Computed values

GGA-PBE run on hafnium zirconium titanium nitride (HfZrTiN₃) [Imm2], (010) surface plane, 6.7 Å film finished: surface energy γ = 1.35 J/m^2